Formula & Space group & Case & Functional & Remark & Result \\
\hline
Mo$_{3}$S$_{3}$Se$_{2}$Te & P1, triclinic & neutral O interstitial, 36-site supercell & rVV10 & doubtful: it relaxed to a cell whose proportions differ from the given one's by over 8% & theoretical widest gap near the Fermi level 0.767 eV; theoretical gap between filled and empty levels 0.767 eV \\
BeZnGe2As4 & I-4 & - & PET-MAD-S 1.6+D3(BJ) (machine-learned potential) & - & formation energy -0.22 eV/atom \\
Al$_{3}$GaIn$_{3}$As$_{7}$ & Imm2, orthorhombic & neutral Al-site vacancy (site 2 of 3), 28-site supercell & HSE06 & - & theoretical widest gap near the Fermi level 0.700 eV; theoretical gap between filled and empty levels 0.000 eV \\
TaMnNi3Rh3 & Amm2 & - & AM05 & doubtful: it includes the strain energy of another functional's geometry & formation energy -0.27 eV/atom \\